According to ωB97X-D3(BJ), an intermediate of the gas-phase ligand exchange InCp + AlH3 → InH + AlH2Cp (singlet state, old and new bonds both present) has a S − ΣS(free reactants) at 298 K, 1 bar of -134.5 J/(mol K), an In–Al distance for the extra bond between the two reactants of 2.86 Å, a Mayer bond order of the additional In–Al bond between the two reactants of 0.28, an In–H distance for the extra bond between the two reactants of 2.25 Å, a Mayer bond order of the additional In–H bond between the two reactants of 0.24 and a q_Hirshfeld (first reactant fragment) of 0.16 e.
According to B3LYP-D4/C-PCM, the second transition state in the aqueous cleavage of the In-N bond of In(OH)2(H2O)-NHIn(OH)2(H2O) (a cluster model of InN) by H2O2 (keeping its O-O bond) (3 further explicit waters, etchant at 1 mol/L, a path on which the metal first binds the new group; at this point: In-N breaks) has an In–N distance to the leaving group of 2.910 Å and an imaginary frequency magnitude of 91 1/cm.